First-principles data

Formula	System	Functional	Remark	Result
Si(001)-2x1:H	reaction H* + H* → H2(g) (recombinative desorption; both atoms leave one Si atom) with both atoms from the first of two neighbouring top atoms that aren't dimerised (SiH-H and SiH-H), periodic surface cell, 2.36 nm²	ωB97M-V//r2SCAN+rVV10	r2SCAN+rVV10 missed its lab check on barriers	activation barrier 2.05 eV; reverse barrier (from the adsorbed products) 0.00 eV
an N vacancy near the interface of Si3N4 on Si(001)	1.6 Å into the amorphous Si3N4 from interface 2, at a site bonded to 3 Si	HSE06	one site in one model	net spin moment (charge state 0) 1 μB; shortest distance across the vacancy, Si-Si (charge state 0) 2.54 Å; largest Hirshfeld spin of one atom, on Si (charge state 0) 0.51 μB
an adlayer of CH on Al-terminated θ-CuAl2(001)	1.46 nm² cell	rev-vdW-DF2	the surface itself rearranges	work function (2.7 per nm²) 4.11 eV; mean Bader charge per adsorbate (2.7 per nm²) -2.10 e; work function (5.5 per nm²) 4.15 eV; mean Bader charge per adsorbate (5.5 per nm²) -2.11 e; work function (6.2 per nm²) 4.07 eV; mean Bader charge per adsorbate (6.2 per nm²) -2.10 e
(Be, O)-codoped zb-AlN (Be on 2.08% of cation sites, O on 2.08% of anion sites)	σ = 0, single SQS configuration, Al47BeN47O	r2SCAN+rVV10	not checked against measurements	lattice constant a 4.359 Å